Computed values

Crystal, Symmetry, Theory, Remark, Result
orthorhombic Mg4In2Ga, "Immm, orthorhombic", r²SCAN, -, ρλ along the worst axis 38.9 ×10⁻¹⁶ Ω m²
hexagonal NaGaSiO4, "P6_3, hexagonal", r²SCAN, -, CBM effective mass 0.46 mₑ
monoclinic Rh2SnTe, "P2_1/c, monoclinic", r²SCAN, -, plasma frequency 2.84 eV; √⟨v_F²⟩ 3.70 ×10⁵ m/s; λ × ρ0 25.8 ×10⁻¹⁶ Ω m²; smallest principal plasma frequency 2.31 eV; largest principal plasma frequency 3.37 eV; best-axis ρλ 19.8 ×10⁻¹⁶ Ω m²
trigonal TaVBr6, "P-31m, trigonal", r2SCAN+U+rVV10, -, magnetization M 0.00 Bohr magnetons per atom
rhombohedral RbNa2NpCl6, "R3, rhombohedral", HSE, -, calculated minimum direct energy gap 3.85 eV
Ru2TiSi, Fm-3m, r2SCAN shifted to the HSE06 gap, -, absorption coefficient at 589 nm from direct transitions 14 per μm; ideal solar cell efficiency for a 0.5 μm thick absorber with direct absorption only 15.1 %
tetragonal RbTl2NpF8, "I-4m2, tetragonal", r2SCAN+U, -, local magnetic moment on Np 1.83 μB
tetragonal Mg2ZrAl, "P4/mmm, tetragonal", r²SCAN, -, Zr 4d orbital occupancy per atom 3.7; occupied Zr 4d band centre relative to EF -1.44 eV; Al 3p orbital occupancy per atom 2.9; occupied Al 3p band centre relative to EF -2.24 eV
Ba20Ta8O39, C2, r²SCAN, -, E_form -3.14 eV per atom
orthorhombic Cs3IO5, "Cmcm, orthorhombic", r2SCAN shifted to the HSE06 gap, -, direct absorption edge (α = 1 μm⁻¹) 4.77 eV; calculated onset energy in excess of the band gap Eg 0.79 eV; direct absorption edge (α = 10 μm⁻¹) 5.34 eV; absorption coefficient at 589 nm from direct transitions 0.00 per μm; ideal solar cell efficiency for a 0.5 μm thick absorber with direct absorption only 0.0 %
CaZnOS, Cmc21, r²SCAN, -, electron effective mass for density of states calculations 0.32 mₑ; electron effective density of states (Nc) at 300 K 4.4e+18 cm^-3; CB1–CB2 separation 1.33 eV; hole effective mass mp* 0.67 mₑ; density-of-states mass md* for holes 0.99 mₑ; valence-band effective DOS at 300 K 2.5e+19 cm^-3
BiCrIrO6, P42nm, r2SCAN+U, -, plasma frequency 0.98 eV; √⟨v_F²⟩ 2.23 ×10⁵ m/s; λ × ρ0 132 ×10⁻¹⁶ Ω m²; smallest principal plasma frequency 0.80 eV; largest principal plasma frequency 1.05 eV; best-axis ρλ 108 ×10⁻¹⁶ Ω m²
cubic NbNi4Pt, "F-43m, cubic", r²SCAN, -, nearest-neighbour spacing d(Ni–Ni) 2.34 Å; nearest-neighbour bond length d(Nb–Ni) 2.75 Å; nearest-neighbour bond length d(Ni–Pt) 2.75 Å
L12-ordered CuAu3, -, r²SCAN, "metallic, and in good metals electrons carry most of the heat", "κe (Wiedemann–Franz, 300 K) 150 W/m·K; B/G ratio 5.52; vl 3.37 km s⁻¹; speed of sound (transverse waves) 1.29 km s⁻¹; vm 1.46 km s⁻¹; Debye temperature (ΘD) 172 K; minimum lattice thermal conductivity 0.52 W/m·K"
tetragonal BaLa3Ag4, "P4/mmm, tetragonal", r²SCAN, -, V/N 29.0 Å3/atom
tetragonal Fr2KCmF6, "I4/m, tetragonal", r²SCAN, -, site-projected magnetic moment of curium 6.35 μB